Within B3LYP-D4/C-PCM with no outer waters, [Pb(NH2OH)2(H2O)3]²⁺(aq) (roughly square pyramidal, singlet, ligand bound by 1 O on N and 1 amine N, protonated at O on N and amine N; ligand, in any protonation state: hydroxylamine) is found to have a bond length from Pb to the ligand's O on N of 2.384 Å, a bond length from Pb to the ligand's amine N of 2.584 Å, a shortest bond length from Pb to water of 2.597 Å and a longest bond length from Pb to water of 2.835 Å.